Simulation summary

Q: What does DFT (r2SCAN) give for a Ga atom (with a share of the trapped electrons; neighbours O at 1.83, 1.86 and 1.87 Å; nearest metal In at 2.75 Å; 1.43 Å from the defect) at an O vacancy holding one H (charge -1; as H on metal; the missing O was bonded to 1 In, 1 Ga and 1 Zn; nearest metals Ga at 1.4 Å, In at 1.7 Å, Zn at 2.2 Å, Zn at 3.3 Å and In at 3.5 Å) in amorphous InGaZnO4 (remark: not checked against measurements; a learned potential made the glass; metals trap two of the electrons, and in HSE06 such forms are almost never as stable as charge +1; without the cell's charged background, about 0.2 eV higher per unit of positive charge; with the core hole its sign may differ)?
A: The Ga 1s XPS binding energy shift (initial-state approximation) referenced to the mean of all Ga sites in the defect-free film is 0.04 eV and the initial-state contribution to the Ga 1s binding energy shift, referenced to the same atom with no defect present is 0.49 eV.

Q: What does DFT (r2SCAN) give for a Ga atom (bonded to 4 O; 2.48 Å from the defect) at interstitial H (charge -1; as a hydroxyl; nearest metals Ga at 2.5 Å, Ga at 2.5 Å, Ga at 2.8 Å, Ga at 3.0 Å and Ga at 3.0 Å) in a-Ga2O3 (remark: not checked against measurements; a learned potential made the glass; metals trap two of the electrons, and in HSE06 such forms are almost never as stable as charge +1; includes a lasting rearrangement of the glass; without the cell's charged background, about 0.2 eV higher per unit of positive charge; with the core hole its sign may differ)?
A: The Ga 1s XPS binding energy shift (initial-state approximation) referenced to the mean of all Ga sites in the defect-free film is 0.38 eV and the initial-state contribution to the Ga 1s binding energy shift, referenced to the same atom with no defect present is 0.04 eV.